[DFT (r2SCAN)] Ca4Al3Si [Pmm2]: interband contribution to ε2 at 3 eV = 9.1, interband contribution to ε2 at 5 eV = 6.1